Formula  Space group  Case  Method  Remark  Result  experiment
TaMo5  Cmmm  at 10 GPa  DFT (LDA)  -  density of states within about 0.2 eV of the Fermi energy 0.506 states/eV per atom  -
Ag₂GeTe₂O  Cmc2₁  -  MACE-MPA-0 (machine-learned potential)  -  bulk modulus K 25 GPa  -
InB₂P₂Sb  P3m1  -  vdW-DF3-opt2  -  density of states within about 0.2 eV of the Fermi energy 0.158 states/eV per atom  -
BaCdS2O8  R-3  -  DFT (r2SCAN)  -  theoretical density 4.510 g/cm^3; average nearest-neighbor distance ⟨d_NN⟩ 1.670 Å; lattice constant a 5.005 Å; unit cell dimension c 22.50 Å; ⟨d_NN⟩ (Cd site, 6-fold coordination) 2.300 Å  -
wolframite-type VInO₄  -  -  DFT (r2SCAN)  -  lowest zone-center optical phonon frequency (negative if imaginary) 92.89 cm-1  -
MgMo₄GeC₂  P-6m2  -  DFT-PBEsol  -  formation energy from the elements -0.10 eV atom⁻¹  -
CdVI₄  C2/m  -  DFT (LDA)  doubtful: it includes the strain energy of another functional's geometry  formation energy from the elements -0.75 eV atom⁻¹  -
Ir₅Ru  Cmmm  -  MACE-MPA-0 (machine-learned potential)  -  lowest zone-center optical phonon frequency (negative if imaginary) 114.8 cm-1  -
MgCsI₃  P6₃/mmc  -  vdW-DF3-opt1  without LO-TO splitting  highest optical phonon frequency at Γ 279 cm-1  -
SiSe₂  I4/mcm  -  RPA@r²SCAN  -  formation energy from the elements -0.50 eV atom⁻¹  SiSe2 (phase not stated): formation enthalpy = -177.6 kJ/mol (single crystal, 298.15 K, fluorine combustion calorimetry)
Zn₃BeS₄  P-43m  -  PET-OMat-S (machine-learned potential)  without LO-TO splitting  highest optical phonon frequency at Γ 482 cm-1  -
BaCaAu4Si4  Cmmm  -  DFT-PBEsol  -  bulk modulus K 98 GPa  -
MgLaYAl  F-43m  -  N12-SX  -  density of states within about 0.2 eV of the Fermi energy 0.392 states/eV per atom; Fermi-surface average of v_F 4.870 10⁵ m/s  -
Mg₂CaNP  P4/mmm  -  r²SCAN+D3(BJ)  -  volume 16.3 Å³/atom  -
ZrHf₃N₄  Cmmm  -  hybrid DFT (HSE06)  -  calculated band gap E_g 0.00 eV  -
In3GaP4  P3m1  -  MACE-MPA-0 (machine-learned potential)  -  lowest zone-center optical phonon frequency (negative if imaginary) 47.46 cm-1  -